Computed values

HSE run on Rb2ThPbS4 (P2/m), neutral thorium vacancy defect, simulation box of 32 atoms finished: calculated widest gap near the Fermi level = 1.831 eV, calculated gap between filled and empty levels = 1.566 eV
HSE run on Mg2GeO4 (R-3) finished: calculated widest gap near the Fermi level = 5.272 eV, calculated gap between filled and empty levels = 5.272 eV [experimental value: Mg2GeO4 (spinel, Fd-3m): optical gap = 5.1 eV (film, spectroscopic ellipsometry)]